Calculated properties

formula	symmetry	case	theory	remark	result
NbTiCN	P4/mmm	-	DFT-PBE	-	formation enthalpy -1.12 eV/atom
GaIn₂As₂Sb	P3̄m1	(0001)-plane biaxial strain: -2.4%	DFT (r2SCAN)	-	mean atomic volume 22.7 Å^3/atom
MnMoB₈	P2/m	-	DFT-PBEsol	-	net magnetization 0.06 μB/atom
CaBaZr2O6	P4/mmm	-	DFT (LDA)	-	mean atomic volume 13.9 Å^3/atom
ordered In₀.₅Ga₀.₅S₀.₅Se₀.₅	P6̄m2	-	PET-MAD-S 1.6+D3(BJ) (machine-learned potential)	-	mean atomic volume 25.1 Å^3/atom
ordered Hf₀.₅Zr₀.₅S₁.₅Se₀.₅	P3m1	+2% uniaxial strain parallel to [0001]	DFT (LDA)	doubtful: the gap is so narrow that the bands may be inverted	harmonic average of the effective mass of holes over crystal directions 0.274 m_e
GeSSe	P3m1	-	PBE+D3(BJ)	-	bulk modulus B_0 39 GPa
VPtNi	Imm2	+2% uniaxial strain along [100], other dimensions held	DFT-PBE	-	DOS within ~0.2 eV of E_F 0.851 states/eV per atom; average Fermi velocity 3.358 10⁵ m/s; energy relative to the unstrained structure 6.477 meV/atom; longitudinal stress in uniaxial tension (+) or compression (−) 7.092 GPa
HfGeTi₂O₈	P2	-	MACE-MPA-0 (machine-learned potential)	-	mean atomic volume 12.2 Å^3/atom
Pb2HfNbO6	P4/mmm	+0.75% biaxial strain in the (100) plane	DFT-PBE	-	energy relative to the unstrained structure 1.657 meV/atom; half-trace of the in-plane stress tensor (compression negative) 2.468 GPa
germanium antimonide	Fm3̄m	(001)-plane biaxial strain: +2%	DFT-PBE	-	D_calc 6.318 g/cc; mean nearest-neighbour distance 2.898 Å; shortest Ge–neighbor distance in the first coordination shell 2.898 Å; longest Ge–neighbour distance in the first coordination sphere 2.969 Å; strain perpendicular to the (001) plane -0.418 %
Ni3SO6	R3	+1.5% biaxial strain in the (0001) plane, other dimensions held	DFT-PBE	not the ground state	net magnetization 0.60 μB/atom
vanadium mononitride	P6̄m2	cell parameters taken from WN	MACE-MPA-0 (machine-learned potential)	without LO-TO splitting	highest-frequency Γ mode without LO–TO splitting 292 cm-1
CdGe₂SiS₅	Cm	-	HSE06@PBE	-	calculated minimum vertical band gap 1.468 eV
zircon-type calcium chromate	-	(001)-plane biaxial strain: +0.75%	DFT (LDA)	-	calculated minimum vertical band gap 2.198 eV
ordered Sn₀.₁₂₅Ge₀.₂₅Si₀.₆₂₅	P3m1	(0001)-plane biaxial strain: +0.8%	DFT (r2SCAN)	-	strain perpendicular to the (0001) plane -0.285 %